Sr2ThO4 (space group No. 55), (110) facet
functional: r2SCAN+rVV10
surface energy: 1.1 J/m2

La2N (space group R-3m)
functional: r2SCAN
formation energy: -1.0 eV/atom

Zr3N2 (space group No. 167), (11-26) facet
functional: r2SCAN
work function: 2.9 eV

Ti2Nb2C3 (space group No. 166)
functional: r2SCAN
volume: 12 Å³/atom

Gd2Mo4O15 (space group No. 2), (1-10) facet
functional: PET-MAD
adsorption energy of whole CH4 by a learned potential, which relaxed the structures: -0.53 eV

Ag8Hg3RhSn4Se16 (space group No. 8)
functional: r2SCAN
volume: 28 Å³/atom

Gd2AgAl3 (space group No. 25)
functional: r2SCAN
formation energy: -0.5 eV/atom

V64Si31C32Sb (space group No. 187)
functional: PBEsol
net magnetic moment: 0.0 μB/atom

Ca2LaAgF8 (space group No. 139)
functional: r2SCAN
formation energy: -3.8 eV/atom

Cr5S8 (space group C2/m)
functional: r2SCAN
formation energy: -1.0 eV/atom

L10 FeNi (space group No. 123), (101) facet
functional: r2SCAN
remark: on (101), with the saddle 0.10 eV below the gas
barrier to splitting gaseous H2 in r2SCAN: 0 eV

Sr6CaSn(BO3)6 (space group No. 148)
functional: r2SCAN
density: 4.28 g/cm³
energy above competing phases: -5 meV/atom
cohesive energy: 6.23 eV/atom

Ge5Se4S (space group C2/m)
functional: r2SCAN
volume: 22 Å³/atom

zincblende magnesium telluride
functional: r2SCAN+rVV10
density: 3.78 g/cm³
energy above competing phases: -492 meV/atom
cohesive energy: 3.19 eV/atom
lab value: MgTe (hexagonal, P63mc): density = 3.86 g/cm³; MgTe (phase not stated): cohesive energy = 571 kJ/mol (heats of formation)

chalcopyrite zinc silicon arsenide
functional: the study of doping limits (r2SCAN, against HSE06's band edges)
n-type doping limit below the conduction-band bottom: 0.44 eV
p-type doping limit above the valence-band top: -0.37 eV
lower doping limit: -0.37 eV

Ag2GaBS4 (space group I-4), neutral Ag vacancy, Ag-rich
functional: r2SCAN+rVV10
formation energy: 0.8 eV

Sc2TaN3 (space group No. 62), (010) facet
functional: r2SCAN+rVV10
surface energy: 1.7 J/m2

Sr3In2UO9 (space group P21/c)
functional: r2SCAN
formation energy: -2.8 eV/atom

Ta8Al (space group No. 139)
functional: PBEsol
calculated band gap: 0.0 eV

PbTb2Te4 (space group No. 62)
functional: r2SCAN+rVV10
remark: 4f moments left out
net magnetic moment: 0.0 μB/atom

BaZrTeO6 (space group No. 149)
functional: r2SCAN
formation energy: -2.5 eV/atom

SrAl2Te4 (space group No. 125)
functional: derived from HSE06, and from the study of doping limits (r2SCAN+rVV10, against HSE06's band edges)
span between the two doping limits: 1.94 eV

Ti6Al2C (space group No. 164)
functional: r2SCAN
density: 4.23 g/cm³
energy above competing phases: 26 meV/atom
cohesive energy: 5.24 eV/atom
states at Fermi level: 0.77 per eV per atom

AgAl5S8 (space group F-43m)
functional: r2SCAN
bulk modulus: 92 GPa

TiSn4O10 (space group P-1)
functional: HSE06
formation energy: -2.0 eV/atom

MnNi6Zn (space group No. 225)
functional: r2SCAN
mean surface energy of the equilibrium shape: 2.14 J/m²
share of the equilibrium shape on its main form of face: 56.9 %
flatness of the equilibrium shape: 1
elongation of the equilibrium shape: 1
sphericity of the equilibrium shape: 0.95
formation energy of a 5 nm particle: 0.048 eV per atom

Cs24Cr7O25(SeO3) (space group No. 1)
functional: HSE06
volume: 24 Å³/atom

Y5W2O12 (space group No. 12), (11-1) facet
functional: r2SCAN+U
surface energy: 1.3 J/m2

La2Bi4O9 (space group No. 5)
functional: HSE06
calculated least direct gap: 2.56 eV
calculated band gap with spin-orbit coupling: 2.39 eV

Sc4Fe4Ge7 (space group No. 139)
functional: r2SCAN
formation energy: -0.5 eV/atom

CsGdHgTe3 (space group No. 63), (100) facet, atoms: as cut, against: InP
functional: r2SCAN+rVV10
remark: a learned potential puts a cut that couldn't be used 0.06 J/m² lower
semilocal ionisation energy: 4.39 eV
semilocal electron affinity: 3.05 eV

TaSe4 (space group No. 124), (100) facet
functional: r2SCAN
surface energy: 0.1 J/m2